Simulation summary

HSE06 hybrid DFT gives orthorhombic NaLiCuPO4 (space group C222_1, no. 20) a volume of 11.8 Å³/atom.
r2SCAN meta-GGA predicts that orthorhombic RuSiAsP (space group Pnma, no. 62) has a volume of 16.3 Å³/atom.
r2SCAN+rVV10 gives tetragonal K5Ir8B8 (space group I4/mmm, no. 139) a modulus of elasticity in shear of 29 GPa and an elastic modulus (E) of 74 GPa.
r2SCAN meta-GGA gives rhombohedral CuPF6 (space group R-3, no. 148) a volume of 11.7 Å³/atom.